[r2SCAN meta-GGA] Au2In4Pt (No. 2): 400–700 nm absorption cross section per volume of a sphere in water in the small-particle limit = 15 μm²/μm³, 700–1350 nm absorption cross section per volume of a sphere in water in the small-particle limit = 3.6 μm²/μm³
[r2SCAN meta-GGA] Al5Co (No. 140): 400–700 nm absorption cross section per volume of a sphere in water in the small-particle limit = 7.0 μm²/μm³, 700–1350 nm absorption cross section per volume of a sphere in water in the small-particle limit = 2.9 μm²/μm³
[r2SCAN+rVV10] Bi5TeY6 (No. 12): 400–700 nm absorption cross section per volume of a sphere in water in the small-particle limit = 11 μm²/μm³, 700–1350 nm absorption cross section per volume of a sphere in water in the small-particle limit = 3.6 μm²/μm³
[r2SCAN meta-GGA] Au2SiY (No. 63): 400–700 nm absorption cross section per volume of a sphere in water in the small-particle limit = 12 μm²/μm³, 700–1350 nm absorption cross section per volume of a sphere in water in the small-particle limit = 6.2 μm²/μm³
[r2SCAN meta-GGA] AgPd5Pt4 (No. 123): 400–700 nm absorption cross section per volume of a sphere in water in the small-particle limit = 14 μm²/μm³, 700–1350 nm absorption cross section per volume of a sphere in water in the small-particle limit = 2.5 μm²/μm³
[r2SCAN meta-GGA] Zr3Ir2AuAl3 (P-62m): 400–700 nm absorption cross section per volume of a sphere in water in the small-particle limit = 13 μm²/μm³, 700–1350 nm absorption cross section per volume of a sphere in water in the small-particle limit = 3.8 μm²/μm³
[r2SCAN meta-GGA] La2ScPt3Ga4 (P-4m2): 400–700 nm absorption cross section per volume of a sphere in water in the small-particle limit = 21 μm²/μm³, 700–1350 nm absorption cross section per volume of a sphere in water in the small-particle limit = 6.2 μm²/μm³
[r2SCAN meta-GGA] IrLa2Pd3Sn4 (No. 115): 400–700 nm absorption cross section per volume of a sphere in water in the small-particle limit = 23 μm²/μm³, 700–1350 nm absorption cross section per volume of a sphere in water in the small-particle limit = 6.9 μm²/μm³
[r2SCAN+rVV10] Pt2InTe3 (P-3m1): 400–700 nm absorption cross section per volume of a sphere in water in the small-particle limit = 14 μm²/μm³, 700–1350 nm absorption cross section per volume of a sphere in water in the small-particle limit = 4.3 μm²/μm³
[r2SCAN meta-GGA] As4Ca2PdRh3 (No. 115): 400–700 nm absorption cross section per volume of a sphere in water in the small-particle limit = 28 μm²/μm³, 700–1350 nm absorption cross section per volume of a sphere in water in the small-particle limit = 6.4 μm²/μm³
[r2SCAN meta-GGA] InSiV6 (No. 200): 400–700 nm absorption cross section per volume of a sphere in water in the small-particle limit = 11 μm²/μm³, 700–1350 nm absorption cross section per volume of a sphere in water in the small-particle limit = 4.1 μm²/μm³
[r2SCAN meta-GGA] In2Mg2Pd3 (No. 166): 400–700 nm absorption cross section per volume of a sphere in water in the small-particle limit = 33 μm²/μm³, 700–1350 nm absorption cross section per volume of a sphere in water in the small-particle limit = 2.9 μm²/μm³